Compound, Case, Method, Remark, Thermochemical onset at 0 K [eV]
Cl-loss channel forming SbF⁻ in DEA to gaseous SbFCl, -, B2GP-PLYP-D3(BJ)//ωB97X-D3(BJ), not checked against measurements, 2.06
gas-phase dissociative ionization e⁻ + IrMe2 → IrMe⁺ + CH3 + 2 e⁻, -, B2GP-PLYP-D3(BJ)//ωB97X-D3(BJ), not checked against measurements, 10.97
electron-induced dipolar dissociation of gaseous CHF2CHF2 into F⁻ and CHF2CHF⁺, "parent molecule: 1,1,2,2-tetrafluoroethane", CCSD(T)//ωB97X-D3(BJ), not checked against measurements, 11.01
electron-impact fragmentation of Ir(C2H4)(CO) gas into the anion Ir(C2H4)⁻ and the cation CO⁺, -, CCSD(T)//ωB97X-D3(BJ), not checked against measurements; a ground state's spin is unsure, 15.37
ionizing collision of an electron with a free NiFCl molecule producing NiCl + F⁺ + 2e, -, PBE0-D3(BJ)//ωB97X-D3(BJ), not checked against measurements, 22.11
gas-phase dissociative ionization e⁻ + RuCpCl(CO) → RuCl(CO) + Cp⁺ + 2 e⁻, -, ωB97M-V//ωB97X-D3(BJ), not checked against measurements; a ground state's spin is unsure, 12.36
gas-phase dissociative ionization e⁻ + pyrazine → C4H3N2⁺ (SMILES [c]1cnccn1) + H + 2 e⁻, -, B2GP-PLYP-D3(BJ)//ωB97X-D3(BJ), this method's mean absolute error is over its lab check's limit, 12.45
the gas-phase dissociative electron attachment e⁻ + WO2Br2 → WOBr2 + O⁻, -, B2GP-PLYP-D3(BJ)//ωB97X-D3(BJ), not checked against measurements; a ground state's spin is unsure, 5.94
gas-phase dissociative electron attachment e⁻ + Si(vinyl)F → Si(vinyl)⁻ + F, -, PBE0-D3(BJ)//ωB97X-D3(BJ), not checked against measurements, 4.87
gas-phase DEA reaction SiI2 + e⁻ → SiI + I⁻, -, r2SCAN-D4//ωB97X-D3(BJ), not checked against measurements, -0.16
ion-pair dissociation of gaseous Mg(SH) into Mg⁺ and SH⁻ by electron impact, -, B2GP-PLYP-D3(BJ)//ωB97X-D3(BJ), not checked against measurements, 7.37
gas-phase dissociative electron attachment e⁻ + SeMe(vinyl) → SeMe + C2H3⁻, -, CCSD(T)//ωB97X-D3(BJ), not checked against measurements, 2.45
dissociative ionization of gaseous C2F5CN to CF2CN⁺ + CF3 + 2e⁻ by electron impact, parent molecule: pentafluoropropionitrile, PBE0-D3(BJ)//ωB97X-D3(BJ), -, 13.00
gas-phase dissociative ionization e⁻ + SiMe3(vinyl) → SiMe2(vinyl)⁺ + CH3 + 2 e⁻, -, CCSD(T)//ωB97X-D3(BJ), not checked against measurements, 10.05
gas-phase DEA reaction CHCl2Br + e⁻ → CHClBr + Cl⁻, -, PBE0-D3(BJ)//ωB97X-D3(BJ), not checked against measurements, -0.43
the gas-phase dissociative electron attachment e⁻ + GaBrI → GaI + Br⁻, -, CCSD(T)//ωB97X-D3(BJ), not checked against measurements, -1.67